4-formula-unit SrTiO3 perovskite supercell with 1 Ba substituted for Sr, (001) film clamped to the lattice of SrMoO3, space group Pmm2
functional: r2SCAN+rVV10
remark: not checked against measurements; for one orientation of the dopants
maximum O displacement from the ideal position: 0.04 Å

product complex of the gas-phase protolysis Rh(MeCp)(chd) + HCl → Rh(chd)Cl + MeCpH, singlet; MeCpH: 1-methylcyclopentadiene, chd: 1,3-cyclohexadiene
functional: ωB97X-D3(BJ)
entropy relative to the separated reactants at 298 K and 1 bar: -158.3 J/(mol K)
Hirshfeld partial charge summed over the first reactant's atoms: 0.32 e

ferroelectric orthorhombic HfO2, O_i-Si_Hf associate, lowest-energy configuration for each charge state
functional: DFT-HSE06
remark: the supercell may bias an open shell's anisotropy; not checked against measurements
formation energy change ΔE_form at the VBM for defect charge +1 and a -1.5% hydrostatic change in cell volume: 101 meV
formation energy change ΔE_form at the VBM for defect charge +1 and a +1.5% hydrostatic change in cell volume: -122 meV
formation enthalpy change of the defect in charge state +1 with -2% equibiaxial strain in the (001) plane, Fermi energy at the valence-band edge: 374 meV
formation enthalpy change of the defect in charge state +1 with +2% equibiaxial strain in the (001) plane, Fermi energy at the valence-band edge: -504 meV
strain-induced shift in formation energy for charge state q = +1 with EF at the valence band maximum, uniaxial stress along [100], ε = -1%: 107 meV
strain-induced shift in formation energy for charge state q = +1 with EF at the valence band maximum, uniaxial stress along [100], ε = +1%: -129 meV

the reaction C2H2* → 2 CH* on Rh(111)
functional: harmonic transition-state theory on r2SCAN+rVV10//rev-vdW-DF2
remark: the same calculation in rev-vdW-DF2 missed its lab check on barriers; the slab's lower magnetic state isn't used
log10 of the forward rate constant in s⁻¹ at 200 °C: 6.3
log10 of the forward rate constant in s⁻¹ at 300 °C: 7.4
log10 of the forward rate constant in s⁻¹ at 400 °C: 8.2
log₁₀(k_−1/s⁻¹), reverse step, per site with θ = 1 for each reacting adsorbate, T = 300 °C: 2.1
log₁₀ of the surface reaction probability per collision from the gas phase at 300 °C: 0.0

bare TiC(100) versus amorphous SiO2 with 4.1 OH per nm², initial uptake of MoCl5 after the inhibitor (dimethylamino)trimethylsilane (100 Pa; a full layer wherever it stays), p_precursor = 10 Pa
functional: transition-state theory on rev-vdW-DF2//r2SCAN+rVV10 (no better than guessing on published processes)
remark: this method missed its lab check on sticking probabilities; first steps on ideal surfaces, not a film's selectivity; one patch of a glass that a learned potential made; the slab has a lower form; this approach missed its lab check on selectivity
decades of uptake selectivity, TiC(100) over SiO2, at 250 °C: 17.3

α-quartz SiO2 (P3221), C on O's site next to N on O's site, charge 0, spin 1/2, about C1 symmetry, nucleus: O with 2 Si at 1.61 to 1.62 Å, 2.81 Å from the atom with the most spin
functional: r2SCAN on HSE06 geometries
remark: in a test radical the isotropic part was over 25% off the all-electron value
isotropic hyperfine parameter a for ¹⁷O: -26.6 MHz
A_dip(¹⁷O) (A∥ = A_iso + 2A_dip): -2.82 MHz

aqueous [Ni(SO4)2(H2O)4]²⁻, octahedral, triplet, ligand bound by 2 sulfuryl O; ligand, in any protonation state: sulfate
functional: ωB97M-V/SMD//B3LYP-D4 with no outer waters
Wiberg bond order from Ni to the ligand's sulfuryl O: 0.18
Ni–O(water) Wiberg bond order: 0.16

amorphous Si3N4 surface with 4.3 NH2 nm⁻² and 4.3 NH nm⁻², (cyclopentadienyl)tris(dimethylamido)hafnium adsorbed on a full inhibitor layer of pivalic acid (bound by tBuCOOH + NH2* → C5H9O2* + NH3; 3.4 per nm²), 1.16 nm² surface unit cell, gas-phase pressure of 10 Pa
functional: transition-state theory on ωB97M-V//r2SCAN+rVV10
remark: not checked against measurements; one patch of a glass that a learned potential made; the slab has a lower form; with estimated vibrations
log10 θeq of the intact molecule at 250 °C, neglecting reactions: -7.7

clean Ru(0001), C atom (in C6H18N3Si; bonded to 3 H and N; C-N 1.48 Å; one of 5 alike) of reacted SiH(NMe2)3 (split into C6H18N3Si (on Ru) and H (on Ru)), areal coverage of 0.99 per square nanometer
functional: r2SCAN ΔSCF on r2SCAN+rVV10 geometries
remark: its lab check passed, but had no case like this; other products may be lower
C 1s XPS peak position on a Fermi-referenced binding-energy scale calibrated with one measured line: 285.42 eV

zinc blende Al0.75Sc0.25N with Zn on 4.17% of the cation sites and O on 4.17% of the anion sites, stress-free, one quasi-random Al34Sc12Zn2N46O2 cell
functional: DFT-PBEsol
remark: not checked against measurements
lattice parameter a: 4.500 Å

oxygen vacancy (V_O) close to the interface between amorphous HfO2 and amorphous In3GaZn2O8, site with 3 In and 1 Zn neighbors in amorphous In3GaZn2O8, 4.0 Å away from interface 1, electron chemical potential at the a-In3GaZn2O8 VBM, with respect to O2 molecules
functional: HISS
remark: one site in one model; the defect moves or rebonds away from this site; not converged with the cell's size; not checked against measurements
formation energy (q = 0): 3.19 eV

Gd-substituted polar orthorhombic Hf0.5Zr0.5O2 with Gd on 6.25% of cation sites and 1.56% of the O sites vacant to compensate it, epitaxially strained to the (111) plane of the polar phase at -3% biaxial strain, in its own lowest-energy orientation, single Hf15Zr15Gd2O63 SQS
functional: r2SCAN+rVV10
remark: not checked against measurements
energy above the polar Pca2_1 film: -1.1 meV per formula unit

fcc Ir Σ3 (771)/(113) [1-10] asymmetric tilt grain boundary
functional: DFT-PBEsol
remark: not checked against measurements
work of separation into two free surfaces: 5.52 J/m2

amorphous phase of InGaZnO4 (270 K/ps quench), In atom (bonded to 5 O; 3.35 Å from the defect) (the lower in coupling of 2 such) at an O vacancy holding one H (charge +1; as H on metal; the missing O was bonded to 1 In and 3 Zn; nearest metals Zn at 1.9 Å, Zn at 2.3 Å, In at 2.6 Å, Zn at 2.9 Å and Ga at 3.2 Å)
functional: DFT-r2SCAN
remark: such values missed their lab check, which had only other elements; a learned potential made the glass; includes a lasting rearrangement of the glass
¹¹⁵In C_Q: -157 MHz
electric-field-gradient (EFG) asymmetry η: 0.89

gas-phase reaction GeH2(PMe3) → GeH2 + PMe3
functional: ωB97M(2)//PBE0-D3(BJ)
remark: not checked against measurements
BDE_298: 142.1 kJ mol⁻¹

polar orthorhombic (Pca21) ZrO2 with Sc on 6.25% of the cation sites and compensating vacancies on 1.56% of the O sites, (001) film at +2% biaxial strain, one quasi-random Zr30Sc2O63 cell, uniform polarization reversal with oxygen crossing the cation planes, through Pbcm
functional: DFT (LDA)
remark: the same calculation in r2SCAN+rVV10 missed its lab check; real films switch at far lower fields
ideal coercive field from the steepest point of the switching energy profile, forward: 14.5 MV/cm
backward-switching intrinsic Ec, from the steepest gradient of the energy–polarization path: 14.3 MV/cm

4H-CSi, P_C-N_C associate, 4H polytype, charge +1, spin 1/2, on the hexagonal site of C and the hexagonal site of C, about C1 symmetry, nucleus: N with 4 Si at 1.88 to 1.90 Å, part of the defect, 1.88 Å from the atom with the most spin
functional: DFT-HSE06
remark: sensitive to the k-mesh
atomic p spin population ρp (PAW sphere): 0.018 electrons

orthorhombic IrSi (No. 62), freestanding 0.74-nm-diameter nanowire oriented along the [010] direction, 10 atoms/cell, cell formula Ir5Si5
functional: DFT-r2SCAN
remark: magnetic here, unlike the bulk, perhaps spuriously; functionals differ widely on its moments; its moments gain little, and may vanish with more k-points
largest local magnetic moment on any atom: 0.34 μB
minimum local magnetic moment (negative if antiparallel to the largest): -0.03 μB
summed site magnetic moments Σm_i per 10-atom cell: 0.63 μB

W(CH2)(CH3)(ads) on W(110)
functional: rev-vdW-DF2
remark: this method missed its lab check
energy of formation from W(s), CH4(g) and H2(g): 1.40 eV

Si(100)-2×1 fully covered by F-Si-Si-F dimers, one impact of a neutral 5 eV Cl atom, incident along the normal, on a line that passes 1.31 Å from Si 2.5 Å below the top and 0.63 Å from Si 3.9 Å below the top, slab at 0 K, at the moment of the greatest force on the projectile
functional: r2SCAN molecular dynamics
remark: the total energy wasn't well conserved; one trajectory, not a mean
projectile kinetic energy: 1.88 eV

the gas-phase dissociative electron attachment e⁻ + POBr3 → POBr2 + Br⁻
functional: CCSD(T)//ωB97X-D3(BJ)
remark: not checked against measurements
thermodynamic threshold energy at 0 K: -0.47 eV

free-standing (111) slab of polar orthorhombic (Pca21) ZrO2 with 5 cation layers, top and bottom surfaces each with 2 NH replacing oxygen per 46 Å² cell, polar direction c
functional: r2SCAN+rVV10
remark: not checked against measurements
projection of the mid-slab polar displacement onto its bulk direction, normalized by the bulk magnitude: 72 %
modulus of the in-plane polar displacement uIP (cations relative to anions, slab centre): 0.212 Å
cation off-centering with respect to the anion sublattice in the middle of the film, toward the positive face: 0.064 Å

cubic AlNi3 (No. 221), one H atom captured by the Al monovacancy, H-Ni coordination number 5, one Ni leaves its site to form the antisite Ni_Al, incl. vacancy formation, μ_H from H2(g), μ_Al from the pure element
functional: DFT-r2SCAN
remark: not checked against measurements; run without spin, though r2SCAN would give the crystal moments; run without spin, though it lies lower with spin
E_sol (no ZPE): 3.23 eV
dissolution energy including zero-point vibrational energy: 3.25 eV

gas-phase reaction Ir(thd)(C2H4)2 + H2 → IrH(C2H4)2 + Hthd, thd: 2,2,6,6-tetramethyl-3,5-heptanedionato
functional: ωB97M(2)//PBE0-D3(BJ)
remark: not checked against measurements; the saddle lies below the separated products; oxidative addition wasn't searched
single-step enthalpy barrier at 298 K from separated reactants: 129.4 kJ mol⁻¹